Computed values

We ran vdW-DF-cx on the (110) surface of Hf2Zr2TiN5 (I4mm) (6.7 Å film) and found that its near-Fermi-level density of states (DOS, window half-width ≈ 0.2 eV) is 0.352 states/eV per atom.